CaPuI$_{6}$ (R-3); r²SCAN+rVV10 shifted to the HSE06 gap; refractive index at long wavelengths 2.39; electronic permittivity 5.71; refractive index at 589 nm 1.95; birefringence at long wavelengths 0.152; birefringence at 589 nm 0.465; onset of direct absorption at 1 per μm 1.21 eV
Mg$_{4}$Pd$_{5}$Al (P4/mmm); r²SCAN; absorption of a small sphere in water (400 to 700 nm) 32 μm²/μm³; absorption of a small sphere in water (700 to 1350 nm) 3.3 μm²/μm³
Rb$_{3}$TlCr$_{2}$Br$_{9}$ (P-3m1); r²SCAN+U+rVV10; nearest neighbours (Cr–Br) 2.52 Å; nearest neighbours (Tl–Br) 3.08 Å; nearest neighbours (Rb–Br) 3.65 Å
YSc5Al6 (Immm); r²SCAN; shear modulus 42.8 GPa; Young's modulus 109 GPa; Poisson ratio 0.27; density 3.32 g/cm³; hydrostatic bulk modulus 78.4 GPa; universal anisotropy index 6.6